Calculated properties

DFT-PBEsol predicts that C2 Sc1 Ta1 in R-3m, no. 166 (biaxial ε_∥ = +0.8%, (0001) plane) has a perpendicular strain ε_⊥ along the (0001) normal of -0.461 %. PBE+D3(BJ) gives WMo2ReS8 in P3m1 (+3.6% biaxial strain in the (0001) plane) a perpendicular strain ε_⊥ along the (0001) normal of -1.362 %. DFT-PBE predicts that Al2 In1 N3 in P-3m1, no. 164 (biaxial ε_∥ = +2%, (0001) plane) has a perpendicular strain ε_⊥ along the (0001) normal of -0.588 %. r2SCAN+D3(BJ) predicts that Pt3 Se5 Te1 in P3m1, no. 156 (biaxial ε_∥ = +1.6%, (0001) plane) has a perpendicular strain ε_⊥ along the (0001) normal of -3.325 %.